NaAgCl4 (P21/c) | HSEsol | formation energy -0.83 eV/atom